DFT results

tetragonal RhMn₂Ti₃ in P4/mmm
functional: DFT-r2SCAN
average volume per atom: 13.7 Å³/atom